Simulation summary

ZrRuSi(0001) (P-62m) was studied in the study of adsorption in HSE06 (starting from r2SCAN's structures), where its H adsorption energy (HSE06) equals -1.186 eV.

Within r2SCAN, Zr8N5 (R-3m) is found to have an atomic volume of 15.0 Å³ per atom.

The (001) surface of Hf2Se3 (Cc) was studied in r2SCAN+rVV10, where its surface energy equals 0.89 J/m^2.

Within r2SCANh, Ag6GeO4(SO4) (I41/amd) is found to have a heat of formation of -0.86 eV/atom.